First-principles data

DFT (PBEsol) predicts that the (11-20) surface of SnGeSTe in R3m (4.2 Å film) has an ionization energy of 4.8 eV. DFT (PBEsol) gives the Cd2SSe (11-20) surface in R-3m, no. 166 (4.0 Å slab) an ionization energy of 5.4 eV. DFT-LDA predicts that the (11-20) surface of CdHgSTe in R3m (6.6 Å film) has an ionization energy of 5.4 eV. DFT (PBEsol) predicts that the In2GaAl2P5 (11-20) surface in R3m, no. 160 (6.0 Å slab) has an ionization energy of 5.5 eV. HSE06@PBE predicts that a free-standing 2D crystal of SnGeSe2S2 has an ionization energy of 6.4 eV. HSE06 hybrid DFT predicts that the zinc-blende SiGe (110) surface in F-43m, no. 216 (hydrogen-terminated film, 6.0 Å thick) has an ionization energy of 5.2 eV. PBEsol+D3(BJ) predicts that the InGaS3 (11-20) surface in R3c, no. 161 (12.7 Å slab) has an ionization energy of 6.4 eV. PBE+D3(BJ) predicts that a sheet of beta-GaSe in P63/mmc (3 layers) has an ionization energy of 5.3 eV. In the lab, GaSe (phase not stated) shows an ionisation energy of 5.4 eV. DFT (PBE) predicts that the Y2HfO5 (001) surface in Cmcm, no. 63 (10.9 Å slab) has an ionization energy of 4.4 eV. DFT (PBE) predicts that the (110) surface of Zn2GeO4 in I-42d (5.0 Å film) has an ionization energy of 7.9 eV. HSE06@PBE gives the sodium aluminate (010) surface in Pna2_1, no. 33 (10.6 Å slab) an ionization energy of 7.0 eV. DFT (PBE) predicts that the Ga2AlP2Sb (11-20) surface in P3m1, no. 156 (8.1 Å slab) has an ionization energy of 5.0 eV.